Calculated properties

We ran GGA-PBEsol on the CoIn<sub>2</sub> (010) surface (space group Fddd, No. 70) (d<sub>slab</sub> = 7.0 Å) and found that its calculated energy gap is 0.00 eV. We ran GGA-PBEsol on the V<sub>Y</sub> (q = 0) defect in YSc<sub>2</sub>AlC (space group P4/mmm, No. 123) (30-atom host supercell, chemical potentials taken from the elemental phases) and found that its ΔE<sub>f</sub> is 4.65 eV. We ran WC on the Co<sub>Ir</sub> (q = 0) defect in ZrIrCo<sub>4</sub> (space group F-43m, No. 216) (24-atom host supercell, chemical potentials taken from the elemental phases) (remark: doubtful: it includes the strain energy of another functional's geometry) and found that its ΔE<sub>f</sub> is 0.81 eV. We ran HSE on the (010) surface of CsPdCl3 (space group Ibam) (13.6 Å film) and found that its avg. NN distance r<sub>NN</sub> is 2.535 angstrom, its separation of the film's two opposite outermost atomic planes is 12.53 angstrom and its smallest interatomic separation is 2.275 angstrom. When the Mo<sub>Ta</sub> defect (next to 6 Ir, 5 Si and 4 Ta) in ZrTa<sub>3</sub>Ir<sub>4</sub>Si<sub>4</sub> (space group Pm, No. 6) (sublattice concentration 1/6) is calculated with HSE, the mean density of states in a window of roughly ±0.4 eV centred on E<sub>F</sub> is 0.246 states/eV per atom. When Nb<sub>4</sub>WGe<sub>3</sub> (space group I4/mcm, No. 140) is calculated with HSE, the calculated energy gap is 0.00 eV. We ran HSE on the As<sub>S</sub> defect (next to 1 Nb and 2 Ta) in TaNb<sub>2</sub>WS<sub>8</sub> (space group Pmm2, No. 25) (sublattice concentration 1/16) and found that its mean density of states in a window of roughly ±0.4 eV centred on E<sub>F</sub> is 0.379 states/eV per atom. When the Ni<sub>Au</sub> defect in CuAuO<sub>2</sub> (space group I4<sub>1</sub>22, No. 98) (sublattice concentration 1/8) is calculated with r2SCAN+SOC, the mean density of states in a window of roughly ±0.4 eV centred on E<sub>F</sub> is 0.477 states/eV per atom. We ran MACE-MPA-0 (machine-learned potential) on SrCaCo<sub>4</sub>Ga<sub>2</sub>B<sub>2</sub> (space group C2, No. 5) and found that its Hill-averaged shear modulus G<sub>H</sub> is 38.82 GPa, its E<sub>Hill</sub> is 103.2 GPa, its highest zone-center phonon frequency of the computed cell is 456.2 cm-1, its ν<sub>H</sub> is 0.329, its longitudinal wave velocity of the polycrystalline aggregate is 5.182 km/s and its aggregate shear-wave velocity V<sub>S</sub> is 2.615 km/s. When the Pb<sub>Ge</sub> defect in LT-TiPtGe (sublattice concentration 1/8) is calculated with HSE (remark: doubtful: it includes the strain energy of another functional's geometry), the substitutional energy is 1.47 eV. We ran SevenNet-l3i5+D3(BJ) (machine-learned potential) on a neutral In-on-As antisite (site 3 of 6) in In8PAs6Sb (space group Cm) (32-atom cell, from the pure elements) and found that its ΔE<sub>f</sub> is 1.56 eV. We ran HSE on the Ga<sub>Zn</sub> defect (next to 4 S) in Mg<sub>2</sub>Zn<sub>2</sub>S<sub>3</sub>Se (space group R3m, No. 160) (sublattice concentration 1/8) and found that its calculated HOMO-LUMO energy gap ΔE<sub>HL</sub> is 0.000 eV. We ran sX-LDA on the (110) surface of In2GeS (space group I-42d) (6.3 Å film) and found that its CBM depth below vacuum is 4.31 eV. We ran HSE on the NiAgBi<sub>2</sub> (10-10) surface (space group P-3m1, No. 164) (d<sub>slab</sub> = 11.1 Å) and found that its calculated energy gap is 0.00 eV. We ran HISS on the Sr<sub>2</sub>AlBiO<sub>6</sub> (100) surface (space group I4/m, No. 87) (d<sub>slab</sub> = 8.3 Å) and found that its calculated energy gap is 2.32 eV. When Ta3Nb2Au (space group P4/mmm) is calculated with GGA-PBEsol, the incompressibility is 204 GPa.